Within DFT (PBE), sodium iodide (NaI) (F4̄3m) is found to have a net moment of 0.00 μB per atom.
KSrRuO₄ (P4/nmm) was studied in DFT (r2SCAN), where its net moment equals 0.00 μB per atom.
Within DD-RSH-CAM with spin-orbit coupling, K4CdZnS4 (I222) is found to have a calculated excess of the least direct gap over the band gap by DD-RSH-CAM of 0.00 eV.
When Li3Pb (Fm-3m) is measured, the density is 5.06 g/cm³ (β-Li3Bi type, X-ray density, X-ray diffraction). Li₃Pb (Fm3̄m) was studied in DFT (PBE), where its density equals 5.04 g/cm³, its energy above competing phases equals -2 meV/atom, its cohesive energy equals 2.27 eV/atom and its states at Fermi level equals 0.33 per eV per atom.
La₄Mn₂Fe₂O₁₁ (P1) was studied in DFT (r2SCAN), where its energy of formation equals -2.80 eV per atom.
Within DFT (r2SCAN), UPt2 (I4/mmm) is found to have an energy above competing phases of -45 meV/atom and a states at Fermi level of 0.56 per eV per atom.
Within a learned potential, harmonic, on a structure that the potential relaxed and DFT didn't, Y4Fe3C3 (Pm-3n) is found to have a lowest optical phonon at Γ (negative if imaginary) by a learned potential of -20 cm⁻¹, a highest phonon at Γ without the LO shift by a learned potential of 938 cm⁻¹, a lowest phonon among the waves that double the cell (negative if imaginary) by a learned potential of 33 cm⁻¹, a most imaginary phonon (negative, or 0 if there is none) by a learned potential of -20 cm⁻¹ and a top of the phonon spectrum by a learned potential of 938 cm⁻¹.
Within optB86b-vdW, TlPd₂Se₃ (P3̄m1) is found to have a net moment of 0.00 μB per atom.
Within r²SCAN+rVV10, potassium periodate (KIO₄) (I4₁/a) is found to have a calculated band gap of 3.09 eV.
Within DFT (r2SCAN), LiZr₂P₂N (P3̄m1) is found to have a volume of 16.2 Å³ per atom.
RbGd₂F₇ (R3̄m) was studied in DFT (PBE), where its volume equals 17.3 Å³ per atom.
Within r²SCAN+rVV10, Cs₃LuI₆ (C2) is found to have an energy of formation of -1.64 eV per atom.
K₂Cu₂TiS₄ (C222) was studied in r²SCAN+rVV10, where its volume equals 21.3 Å³ per atom.
Within DFT (r2SCAN), ThRu₃B₂ (P6/mmm) (non-spin-polarized) is found to have a shear modulus of 110 GPa and a Young's modulus of 286 GPa.
Ni₂ZnGa₂Sb (P3̄m1) was studied in DFT (PBE), where its volume equals 17.5 Å³ per atom.
LaAlSi₂ (P3̄m1) was studied in DFT (r2SCAN), where its shear modulus equals 41 GPa and its Young's modulus equals 105 GPa.
Within hybrid DFT (HSE06), KLaMg₄P₄ (P2/c) is found to have a calculated least direct gap of 1.87 eV.
V₂F₇ (C2/c) was studied in r²SCAN+U, where its density equals 3.03 g/cm³ and its energy above competing phases equals 7 meV/atom.
strontium selenogallate (SrGa₂Se₄) (Cccm) was studied in r²SCAN+rVV10, where its net moment equals 0.00 μB per atom.
Within r²SCAN+rVV10, YRhIn (P6̄2m) is found to have a calculated band gap of 0.00 eV.
SbIF₈ (P1̄) was studied in hybrid DFT (HSE06), where its calculated least direct gap equals 3.95 eV.
Within DFT (r2SCAN), manganese oxyhydroxide (MnO(OH)) (P2₁) is found to have a largest atomic moment of 3.22 μB, a magnetisation of 0.00 T and a lead of parallel spins over the best other order of -10 meV per magnetic atom.
As measured, K3Sb (Fm-3m) has a density of 2.59 g/cm³ (cubic, BiF3 type, X-ray density). Within DFT (PBE), cubic K3Sb (Fm-3m) is found to have a density of 2.54 g/cm³ and a cohesive energy of 1.72 eV/atom.
Rh₂Ge (Pnma) was studied in DFT (PBE), where its net moment equals 0.00 μB per atom.